DFT-r2SCAN predicts that SrPd$_4$Sn$_2$ [No. 136] has a width of hyperbolic range of 0.00 eV and a mean interband ε2 from 800 to 2500 nm of 37. DFT-r2SCAN predicts that Sr$_3$Zn$_2$Ga$_3$ [No. 63] has a width of hyperbolic range of 0.00 eV and a mean interband ε2 from 800 to 2500 nm of 29. DFT-r2SCAN predicts that Ca$_4$Ag$_3$Sn [No. 25] has a width of hyperbolic range of 0.00 eV and a mean interband ε2 from 800 to 2500 nm of 31. DFT-r2SCAN gives Mg$_6$In$_5$Bi [No. 65] a width of hyperbolic range of 0.00 eV and a mean interband ε2 from 800 to 2500 nm of 42. DFT-r2SCAN predicts that Ti8Sb [I4/mmm] has a width of hyperbolic range of 0.00 eV and a mean interband ε2 from 800 to 2500 nm of 47. DFT-r2SCAN predicts that PdPt$_7$Bi$_2$P$_2$ [No. 139] has a width of hyperbolic range of 0.00 eV and a mean interband ε2 from 800 to 2500 nm of 50. DFT-r2SCAN gives Ca$_2$Ni$_3$RuGe$_4$ [No. 115] a width of hyperbolic range of 0.00 eV and a mean interband ε2 from 800 to 2500 nm of 38. DFT-r2SCAN predicts that YbNiGa2 [Cmcm] has a width of hyperbolic range of 0.00 eV and a mean interband ε2 from 800 to 2500 nm of 39. DFT-r2SCAN gives SrAu$_4$Al$_8$Si [No. 99] a width of hyperbolic range of 0.00 eV and a mean interband ε2 from 800 to 2500 nm of 39. DFT-r2SCAN predicts that PdPt$_9$Al$_2$ [No. 123] has a width of hyperbolic range of 0.00 eV and a mean interband ε2 from 800 to 2500 nm of 58. DFT-r2SCAN gives Ru2Al3 [I4/mmm] a width of hyperbolic range of 0.50 eV and a mean interband ε2 from 800 to 2500 nm of 9.2. DFT-r2SCAN predicts that In$_3$Sn$_4$ [No. 139] has a width of hyperbolic range of 0.00 eV and a mean interband ε2 from 800 to 2500 nm of 70. DFT-r2SCAN predicts that CaMg6Ga6 [Immm] has a width of hyperbolic range of 0.00 eV and a mean interband ε2 from 800 to 2500 nm of 67. DFT-r2SCAN gives Mg$_3$Rh$_3$CuZn$_2$ [No. 189] a width of hyperbolic range of 0.00 eV and a mean interband ε2 from 800 to 2500 nm of 31. DFT-r2SCAN predicts that Y$_3$P$_2$Se [No. 71] has a width of hyperbolic range of 0.00 eV and a mean interband ε2 from 800 to 2500 nm of 0.80. r2SCAN+rVV10 predicts that Sb$_2$Te [No. 63] has a width of hyperbolic range of 0.00 eV and a mean interband ε2 from 800 to 2500 nm of 76. DFT-r2SCAN gives La$_6$YIn$_2$ [No. 12] a width of hyperbolic range of 0.00 eV and a mean interband ε2 from 800 to 2500 nm of 55. DFT-r2SCAN gives Mn$_2$Fe$_3$Ga$_3$ [No. 47] a width of hyperbolic range of 0.00 eV and a mean interband ε2 from 800 to 2500 nm of 36. DFT-r2SCAN gives Sr$_2$CaPt$_4$Zn$_3$ [No. 115] a width of hyperbolic range of 0.00 eV and a mean interband ε2 from 800 to 2500 nm of 34. DFT-r2SCAN predicts that Sr$_2$Ir$_3$PdAs$_4$ [No. 115] has a width of hyperbolic range of 0.00 eV and a mean interband ε2 from 800 to 2500 nm of 36. DFT-r2SCAN predicts that ZnPt$_2$AuO$_6$ [No. 65] has a width of hyperbolic range of 0.25 eV and a mean interband ε2 from 800 to 2500 nm of 1.4. DFT-r2SCAN gives TiNi2B4 [Immm] a width of hyperbolic range of 0.00 eV and a mean interband ε2 from 800 to 2500 nm of 30. DFT-r2SCAN gives Ta$_4$Nb$_2$Mo [No. 2] a width of hyperbolic range of 0.00 eV and a mean interband ε2 from 800 to 2500 nm of 29. DFT-r2SCAN gives La2MgPd3Ge4 [P-4m2] a width of hyperbolic range of 0.00 eV and a mean interband ε2 from 800 to 2500 nm of 25. DFT-r2SCAN predicts that Li$_2$Au$_2$GaGe [No. 187] has a width of hyperbolic range of 0.00 eV and a mean interband ε2 from 800 to 2500 nm of 29. DFT-r2SCAN gives Ca$_4$Rh$_2$Ag [No. 139] a width of hyperbolic range of 0.00 eV and a mean interband ε2 from 800 to 2500 nm of 29. DFT-r2SCAN gives RhPdPtSn [No. 47] a width of hyperbolic range of 0.00 eV and a mean interband ε2 from 800 to 2500 nm of 40. DFT-r2SCAN gives Y$_2$Ru$_3$Ga [No. 166] a width of hyperbolic range of 0.00 eV and a mean interband ε2 from 800 to 2500 nm of 53. DFT-r2SCAN predicts that FeNi$_3$Zn$_2$ [No. 123] has a width of hyperbolic range of 0.00 eV and a mean interband ε2 from 800 to 2500 nm of 53. DFT-r2SCAN gives ScAu$_2$Zn$_2$Ga$_2$ [No. 166] a width of hyperbolic range of 0.00 eV and a mean interband ε2 from 800 to 2500 nm of 33. DFT-r2SCAN predicts that Sr$_2$Ag$_3$AuSn$_4$ [No. 115] has a width of hyperbolic range of 0.00 eV and a mean interband ε2 from 800 to 2500 nm of 28. DFT-r2SCAN gives CeTl$_2$Sn [No. 123] a width of hyperbolic range of 0.00 eV and a mean interband ε2 from 800 to 2500 nm of 51.